- SiHBr_ad → SiH_ad + Br_ad on TiSi₂(021) (C49 phase, Si termination, axes b > c > a): harmonic transition-state theory on r2SCAN+rVV10//rev-vdW-DF2 (remark: the same calculation in rev-vdW-DF2 missed its lab check on barriers) log₁₀ of the forward rate constant kf (s⁻¹) at 200 °C 10.2, log₁₀ of the forward rate constant kf (s⁻¹) at 300 °C 10.6, log₁₀ of the forward rate constant kf (s⁻¹) at 400 °C 10.9, log10 of the backward rate constant in site⁻¹ s⁻¹ at 300 °C and unit coverages 4.1
- amorphous In-Ga-Zn oxide (In:Ga:Zn = 1:1:4), O atom (bonded to 1 In, 1 Ga and 1 Zn; 2.77 Å from the defect) at interstitial H (charge -1; as a hydroxyl; nearest metals Zn at 2.3 Å, In at 2.6 Å, Ga at 2.7 Å, In at 2.8 Å and Ga at 2.8 Å): HSE06 on r2SCAN geometries (remark: such values missed their lab check; a learned potential made the glass; it may ionize in a larger cell; metals trap two of the electrons, and in HSE06 such forms are almost never as stable as charge +1) ¹⁷O quadrupolar coupling constant C_Q 4.87 MHz